DFT results

| Formula | Space group | Theory | WF [eV] |
|---|---|---|---|
| V<sub>8</sub>ReGe(100) surface | P2/m | PBEsol | 3.91 |
| Fe<sub>4</sub>Co<sub>3</sub>Ni(100) surface | P2/m | r2SCAN | 4.87 |